We ran HSE06 on O-site vacancy in amorphous quaternary Al–Sn–Zn–O, Al:Sn:Zn = 1:2:4 (remark: a learned potential made the glass; not checked against measurements) and found that its standard deviation across sites of the minimum activation energy for a single vacancy jump, in the +2 charge state is 0.39 eV. When O_i in a-In-Ga-Zn-O (In:Ga:Zn = 1:2:1) is calculated with HSE06 (relaxed in HSE06) (remark: a learned potential made the glass; not checked against measurements; it may sooner change its charge at some sites; a lower hop is often missed), the standard deviation over sites of the lowest single-hop barrier (charge -2, the spare oxide ion moves on) is 0.33 eV. When O_i in a-In-Ga-Zn-O (In:Ga:Zn = 3:1:1) is calculated with DD-PBE0 (remark: a learned potential made the glass; not checked against measurements; it may sooner change its charge at most sites; a lower hop is often missed), the standard deviation over sites of the lowest single-hop barrier (charge -2, the spare oxide ion moves on) is 0.37 eV and the standard deviation over sites of the lowest single-hop barrier (charge 0, the O-O bond passes to another pair of O) is 0.24 eV. We ran HISS on O interstitial in amorphous Ga2O3 (remark: a learned potential made the glass; not checked against measurements; a lower hop is often missed) and found that its standard deviation over sites of the lowest single-hop barrier (charge -2, the spare oxide ion moves on) is 0.47 eV. When Cl_i in a-In-Ga-Zn-O (In:Ga:Zn = 4:2:3) is calculated with HSE06 (remark: a learned potential made the glass; not checked against measurements; a lower hop is often missed; one hop doesn't show how mobile it is), the std. dev. over sites of the minimum single-hop Cl migration energy, charge state -1 is 0.31 eV. When Cl on O's site in amorphous In-Ga-Zn oxide (In:Ga:Zn = 2:3:1) is calculated with DD-PBE0 (remark: a learned potential made the glass; not checked against measurements; a lower hop is often missed; one hop doesn't show how mobile it is; the sites that gave a value needn't be typical), the std. dev. over sites of the minimum single-hop Cl migration energy, charge state +1 is 0.39 eV. When O-site vacancy in amorphous quaternary In–Sn–Zn–O, In:Sn:Zn = 4:1:1 is calculated with r²SCAN (remark: a learned potential made the glass; not checked against measurements), the standard deviation across sites of the minimum activation energy for a single vacancy jump, in the +2 charge state is 0.34 eV. When interstitial H in amorphous In-Si-O with an In/Si atomic ratio of 5/1 is calculated with HISS (remark: a learned potential made the glass; not checked against measurements), the standard deviation across sites of the minimum activation energy for a single proton jump to another O, in the +1 charge state is 0.34 eV. When interstitial H in amorphous In-W oxide (In:W = 14:1) is calculated with r²SCAN (remark: a learned potential made the glass; not checked against measurements), the standard deviation across sites of the minimum activation energy for a single proton jump to another O, in the +1 charge state is 0.22 eV. When the V_O-2H complex in a-InGaO with In:Ga = 1:2 is calculated with DD-PBE0 (remark: a learned potential made the glass; not checked against measurements; only 4 of 8 sites gave a value; a larger cell would probably lower r2SCAN's barrier at some sites), the std. dev. over sites of the min. single-hop barrier height, 2 H on metals → H on metal + OH, q = 0 is 0.24 eV and the standard deviation across sites of the lowest single-step barrier for H2 formation from two metal-bound H atoms in charge state 0 is 0.52 eV. We ran DD-PBE0 on an O vacancy holding one H in amorphous In-W oxide (In:W = 5:1) (remark: a learned potential made the glass; not checked against measurements; in r2SCAN it would probably ionise first at some sites) and found that its SD over sites of the lowest one-hop barrier from H on a metal to a hydroxyl, charge state +1 is 0.28 eV and its σ of the lowest single-hop E_m over sites (H transfer from metal to metal, charge +1) is 0.73 eV. When interstitial O in amorphous In-Ga-Zn oxide (In:Ga:Zn = 1:1:4) is calculated with DD-PBE0 (remark: a learned potential made the glass; not checked against measurements; it may sooner change its charge at most sites; a lower hop is often missed), the standard deviation over sites of the lowest single-hop barrier (charge 0, the O-O bond passes to another pair of O) is 0.36 eV. We ran r²SCAN on interstitial H in amorphous In-Hf oxide (In:Hf = 5:1) (remark: a learned potential made the glass; not checked against measurements) and found that its standard deviation across sites of the minimum activation energy for a single proton jump to another O, in the +1 charge state is 0.24 eV. When V_O in a-Ga-Zn-O (Ga:Zn = 5:1) is calculated with HSE06 (relaxed in HSE06) (remark: a learned potential made the glass; not checked against measurements), the standard deviation across sites of the minimum activation energy for a single vacancy jump, in the +2 charge state is 0.37 eV. When H_O (one H on an O site) in amorphous In-Ga-Sn oxide with In:Ga:Sn = 4:1:1 is calculated with DD-PBE0 (remark: a learned potential made the glass; not checked against measurements; in r2SCAN it would probably ionise first at some sites), the SD over sites of the lowest one-hop barrier from H on a metal to a hydroxyl, charge state +1 is 0.26 eV and the σ of the lowest single-hop E_m over sites (H transfer from metal to metal, charge +1) is 0.50 eV. When an O vacancy in amorphous Ga-Zn oxide (Ga:Zn = 1:1) is calculated with HISS (remark: a learned potential made the glass; not checked against measurements), the standard deviation across sites of the minimum activation energy for a single vacancy jump, in the +2 charge state is 0.49 eV. When a substitutional fluorine impurity (F_O) in amorphous In-Ga-Zn-O of composition In:Ga:Zn = 4:1:1 is calculated with HSE06 (remark: a learned potential made the glass; not checked against measurements; a lower hop is often missed; one hop doesn't show how mobile it is), the std. dev. over sites of the minimum single-hop F migration energy, charge state +1 is 0.55 eV. We ran HSE06 (relaxed in HSE06) on interstitial O in amorphous In-Ga oxide (In:Ga = 2:1) (remark: a learned potential made the glass; not checked against measurements; it may sooner change its charge at most sites; a lower hop is often missed) and found that its standard deviation over sites of the lowest single-hop barrier (charge 0, the O-O bond passes to another pair of O) is 0.30 eV. We ran HSE06 on an O vacancy holding one H in amorphous In-Ga-Zn oxide (In:Ga:Zn = 2:1:2) (remark: a learned potential made the glass; not checked against measurements; in r2SCAN it would probably ionise first at some sites) and found that its SD over sites of the lowest one-hop barrier from H on a metal to a hydroxyl, charge state +1 is 0.27 eV. We ran HSE06 (relaxed in HSE06) on V_O in a-In-Nb-O (In:Nb = 5:1) (remark: a learned potential made the glass; not checked against measurements) and found that its standard deviation across sites of the minimum activation energy for a single vacancy jump, in the +2 charge state is 0.28 eV. We ran HSE06 on interstitial H in amorphous In-Sn-Zn oxide (In:Sn:Zn = 3:1:2) (remark: a learned potential made the glass; not checked against measurements; in r2SCAN it would probably ionise first at some sites; a larger cell would probably lower r2SCAN's barrier at some sites) and found that its σ of the lowest single-hop E_m over sites (H transfer from metal to metal, charge -1) is 0.53 eV. When O at an interstitial site in low-density amorphous InGaZnO4, ρ = 4.75 g cm⁻³ is calculated with HISS (remark: a learned potential made the glass; not checked against measurements; a lower hop is often missed), the standard deviation over sites of the lowest single-hop barrier (charge -2, the spare oxide ion moves on) is 0.33 eV. We ran HISS on an O vacancy holding one H in amorphous Sn-Zn oxide (Sn:Zn = 2:1) (remark: a learned potential made the glass; not checked against measurements; in r2SCAN it would probably ionise first at some sites) and found that its SD over sites of the lowest one-hop barrier from H on a metal to a hydroxyl, charge state +1 is 0.64 eV. When F_i in a-In-Ga-Zn-O (In:Ga:Zn = 3:2:1) is calculated with HISS (remark: a learned potential made the glass; not checked against measurements; a lower hop is often missed; one hop doesn't show how mobile it is), the std. dev. over sites of the minimum single-hop F migration energy, charge state -1 is 0.37 eV.